DFT results

With DFT-r2SCAN, we obtain for a (001)-oriented slab of HfCrP (about 8 Å thick, with Fe for the outermost Hf) (remark: doubtful) an E$_{vac}$ − E$_{F}$ of 4.44 eV.

Calculations on RhPdAs (space group No. 129) with r²SCAN+D3(BJ)-ATM yield a cell volume per atom of 15.4 Å3/atom.

With DFT-HSE06, we obtain for a neutral In$_\text{P}$ center (next to 1 Ga and 3 In) in In$_{2}$Ga$_{2}$P$_{3}$Sb (space group No. 1) (32-atom cell, from the pure elements) a formation energy of 2.78 eV.

Calculations on a neutral Vac$_\text{La}$ center in La$_{2}$AgCu$_{3}$As$_{4}$ (space group No. 115) (30-atom cell, from the pure elements) with DFT-PBEsol yield a formation energy of 3.69 eV.